At the r2SCAN+rVV10 level, the reaction Ru(tmm)(CO)3 → Ru(tmm)(CO)2* + CO (Ru(tmm)(CO)3 = tricarbonyl(trimethylenemethane)ruthenium) on hydroxylated rutile SnO2(110), with 4.7 terminal OH and 4.7 bridging OH per nm² (1.29 nm² cell) (remark: sensitive to the slab's thickness) shows a newly formed Ru-O bond length in the product of 2.25 Å.